DFT results

non-crystalline In–Ga–Zn oxide with [In]:[Ga]:[Zn] = 2:1:3, O atom (bonded to 4 Zn; 2.97 Å from the defect) at an O vacancy holding one H (charge +1; as H on metal; the missing O was bonded to 1 In and 2 Zn; nearest metals Zn at 1.8 Å, In at 2.0 Å, Zn at 2.6 Å, Zn at 3.4 Å and Zn at 3.4 Å) / LAK on r2SCAN geometries (remark: such values missed their lab check; a learned potential made the glass) / quadrupole coupling C_Q of ¹⁷O: 1.76 MHz
amorphous gallium zinc oxide with an atomic Ga:Zn ratio of 5:1, O atom (bonded to 2 Ga and 1 Zn; 3.78 Å from the defect) at interstitial H (charge -1; as H on metal; nearest metals Ga at 1.6 Å, Ga at 2.7 Å, Ga at 3.2 Å, Ga at 3.2 Å and Zn at 3.4 Å) / DFT-r2SCAN (remark: such values missed their lab check; a learned potential made the glass; usually not the lowest form at this charge; includes a lasting rearrangement of the glass) / quadrupole coupling C_Q of ¹⁷O: 4.78 MHz / field-gradient asymmetry η: 0.56